First-principles data

Within r2SCAN meta-GGA, a Mg<sub>Si</sub> center in 4H-SiC (P6<sub>3</sub>mc) (4H polytype, -2 charge state, Si site with 4 C neighbors at 1.88–1.89 Å) (remark: such values missed their lab check) is found to have a mean C 1s BE shift vs. defect-free bulk in the initial-state approximation (3 atoms 2.1 Å from the defect centre, lower-valued of 2 groups at this distance) of -2.02 eV and an initial-state chemical shift of the carbon 1s binding energy, referenced to the perfect lattice, for the atom with the higher value of 2 distinct kinds lying 2.1 Å from the centre of the defect of -1.92 eV.
O on C's site next to a vacancy of C in C (Fd-3m) (charge +2) was studied in r2SCAN meta-GGA (remark: such values missed their lab check), where its initial-state E<sub>B</sub>(defective) − E<sub>B</sub>(pristine) for C 1s, averaged over 3 atoms 2.0 Å from the defect center equals 3.30 eV, its mean C 1s BE shift vs. defect-free bulk in the initial-state approximation (2 atoms 2.1 Å from the defect centre, lower-valued of 2 groups at this distance) equals 1.81 eV, its initial-state chemical shift of the carbon 1s binding energy, referenced to the perfect lattice, for the atom with the higher value of 2 distinct kinds lying 2.1 Å from the centre of the defect equals 1.89 eV, its mean C 1s BE shift vs. defect-free bulk in the initial-state approximation (6 atoms 2.6 Å from the defect centre, lower-valued of 2 groups at this distance) equals 1.59 eV, its initial-state C 1s core-level binding energy shift relative to the pristine crystal, averaged over 2 atoms at 2.6 Å from the defect center (higher value of 2 inequivalent site types at that distance) equals 1.65 eV and its initial-state E<sub>B</sub>(defective) − E<sub>B</sub>(pristine) for C 1s, averaged over 3 atoms 3.1 Å from the defect center equals 1.41 eV.